DFT results

compound & symmetry & method & incompressibility [GPa] & experiment \\
\hline
alpha-tin & Fd-3m & LDA & 46 & bulk modulus = 42.5 GPa (semiconducting form) \\